PBEsol run on Hg2Mg5S7 [#119] finished: hole effective mass m_h* harmonically averaged over directions = 0.650 m_e, G_Hill = 17.24 GPa, Young's modulus E in the Hill approximation = 47.07 GPa, second-order elastic constant C11 = 87.79 GPa, second-order elastic constant C12 = 36.70 GPa
r2SCAN run on Br2O4Pb2SnTe [#38], +2.4% biaxial strain in the (100) plane finished: hole effective mass m_h* harmonically averaged over directions = 1.341 m_e, ΔE vs. the undeformed cell = 6.430 meV/atom, mean biaxial stress (tension positive) = 1.991 GPa
PBEsol run on BaBiBS4 [C2/m] finished: hole effective mass m_h* harmonically averaged over directions = 0.685 m_e
r2SCAN run on HgMg2S3 [P3m1] finished: hole effective mass m_h* harmonically averaged over directions = 0.456 m_e
mTASK run on CsAgCdTe2 [I-4m2] (remark: doubtful) finished: hole effective mass m_h* harmonically averaged over directions = 0.668 m_e
PBEsol run on 2H-gallium monophosphide finished: hole effective mass m_h* harmonically averaged over directions = 0.259 m_e [measured: GaP (zincblende, F-43m): hole mass = 0.5 m_e (300 K)]
PBEsol run on Li3NbO4 (trilithium niobate) [#121] (remark: doubtful) finished: hole effective mass m_h* harmonically averaged over directions = 2.192 m_e
rVV10 run on C10H8As3O6V [#5] (remark: doubtful) finished: hole effective mass m_h* harmonically averaged over directions = 4.228 m_e
r²SCAN+D3(BJ) run on ordered Ga0.5Al0.5Se [#187], -3% biaxial strain in the (0001) plane, other dimensions held finished: hole effective mass m_h* harmonically averaged over directions = 0.406 m_e, median optical excitation energy = 5.535 eV, ΔE vs. the undeformed cell = 19.75 meV/atom, mean biaxial stress (tension positive) = -4.454 GPa
LDA run on Ca2H2O3 [#164], +0.8% uniaxial strain along [11-20] (remark: doubtful) finished: hole effective mass m_h* harmonically averaged over directions = 1.331 m_e
r2SCAN run on SrTiF6 (strontium fluorotitanate) [#166] finished: hole effective mass m_h* harmonically averaged over directions = 2.826 m_e, G_Hill = 23.64 GPa, Young's modulus E in the Hill approximation = 63.52 GPa, second-order elastic constant C11 = 101.8 GPa, second-order elastic constant C12 = 65.09 GPa
PBEsol run on Hf4ZrSe10, sheet, +3% biaxial strain in its plane finished: hole effective mass m_h* harmonically averaged over directions = 0.178 m_e, ΔE vs. the undeformed cell = 17.71 meV/atom, mean in-plane 2D stress (positive = tensile) = 2.235 N/m
HSE06+D3(BJ) run on C4H8N3O4As [#1], at 0.5 GPa (remark: doubtful) finished: hole effective mass m_h* harmonically averaged over directions = 5.051 m_e
vdW-DF-C09 run on ordered Zn0.5Cd0.5S0.25Se0.5Te0.25 [#38] finished: hole effective mass m_h* harmonically averaged over directions = 0.167 m_e
PBEsol run on IrLu3O6 [#148], on the lattice of Sc3IrO6 (remark: doubtful) finished: hole effective mass m_h* harmonically averaged over directions = 1.855 m_e
LDA run on S2SeY2 [#71], on the lattice of Bi2S2Se (remark: doubtful) finished: hole effective mass m_h* harmonically averaged over directions = 0.398 m_e
rev-vdW-DF2 run on SnBi4S7 [P-3m1] (remark: doubtful) finished: hole effective mass m_h* harmonically averaged over directions = 0.446 m_e
rVV10 run on BiInO7Si2 [#5] (remark: doubtful) finished: hole effective mass m_h* harmonically averaged over directions = 1.321 m_e
r2SCAN run on TiRuAl2 [F-43m], +0.75% biaxial strain in the (111) plane finished: hole effective mass m_h* harmonically averaged over directions = 0.584 m_e, ΔE vs. the undeformed cell = 1.708 meV/atom, mean biaxial stress (tension positive) = 2.792 GPa
BEEF-vdW run on Cl2Rb [#139], +3% biaxial strain in the (110) plane (remark: doubtful) finished: hole effective mass m_h* harmonically averaged over directions = 2.362 m_e
r2SCAN run on F4MnTl2 [#139] finished: hole effective mass m_h* harmonically averaged over directions = 1.202 m_e, maximum site-projected spin moment = 4.600 μB
r²SCAN+D3(BJ) run on C3H6N6O5 [P21/c], at 1.5 GPa (remark: doubtful) finished: hole effective mass m_h* harmonically averaged over directions = 6.360 m_e
r2SCAN run on 87R-carborundum, +2.4% biaxial strain in the (0001) plane (remark: doubtful: the result may have an error that comes from the set-up or the analysis) finished: hole effective mass m_h* harmonically averaged over directions = 0.575 m_e [measured: SiC (6H, P63mc): hole mass = 1 m_e (p-type, Hall measurements)]
PBEsol run on SrZrSO6 [P312] (remark: doubtful) finished: hole effective mass m_h* harmonically averaged over directions = 3.402 m_e